* Ba2OS (space group R-3m), +2% biaxial strain in the (0001) plane: PET-OMat-S (machine-learned potential) energy relative to the unstrained structure 6.043 meV/atom, mean in-plane stress (negative in compression) 1.740 GPa
* GeBrI, sheet, +1.5% biaxial strain in its plane: DFT (PBEsol) energy relative to the unstrained structure 2.005 meV/atom, avg. in-plane σ_2D (tension > 0) 0.470 N/m
* MgBaTe2O7 (space group Ama2), -1.5% uniaxial strain along [100]: DFT (PBE) energy relative to the unstrained structure 1.947 meV/atom, σ_uniaxial (tensile > 0) -2.734 GPa
* Al2AsP (space group P-4m2), -1.5% uniaxial strain along [001]: GFN1-xTB (tight binding) energy relative to the unstrained structure 0.907 meV/atom, σ_uniaxial (tensile > 0) -0.868 GPa
* TiTa2Nb2N5 (space group C2/m), -1% biaxial strain in the (001) plane: SevenNet-l3i5 (machine-learned potential) energy relative to the unstrained structure 3.012 meV/atom, mean in-plane stress (negative in compression) -4.603 GPa
* ordered CdSe0.75Te0.25 (space group P3m1), +1.2% biaxial strain in the (0001) plane: DFT-LDA energy relative to the unstrained structure 2.189 meV/atom, mean in-plane stress (negative in compression) 0.995 GPa
* WMo3Te8 (space group Pmm2), +1.5% shear strain between [010] and [001]: DFT-LDA energy relative to the unstrained structure 0.486 meV/atom, shear stress τ 0.417 GPa
* MgZnO2 (space group P3m1), +3% shear strain between [1-100] and [11-20]: MACE-MPA-0 (machine-learned potential) energy relative to the unstrained structure 1.511 meV/atom, shear stress τ 1.313 GPa